a-InGaZnO<sub>4</sub> cooled at a rate of 3 × 10¹² K/s, O atom (bonded to 3 In and 1 Ga at 1.95 to 2.26 Å), undefected host, quenched structure no. 7
functional: r²SCAN with semicore states
remark: such values missed their lab check; a learned potential made the glass
¹⁷O quadrupolar coupling constant C_Q: 2.42 MHz